Computed values

Formula & Theory & Remark & Result \\
\hline
the reaction Mo(C6H6)* → Mo* + C6H6* on Mo/Si-terminated tetragonal MoSi2(110) & rev-vdW-DF2 & - & Mo-C distance in the transition state (breaking bond) 4.32 Å; magnitude of the transition state's imaginary frequency (rigid slab) 54 cm-1; net Bader charge on the adsorbate in the transition state -0.34 e; zero-point correction to the forward barrier -0.01 eV \\
dissociation of adsorbed Mo(cyclo[CCHCHCHCH])(CO)2(NO) into Mo(CO)2(NO)* and cyclo[CCHCHCHCH]* on Mo(110) & rev-vdW-DF2 & the barrier may be far too high, as the path may not begin at the reactant's lowest pose & Mo-C distance in the transition state (breaking bond) 2.67 Å; net Bader charge on the adsorbate in the transition state -3.48 e \\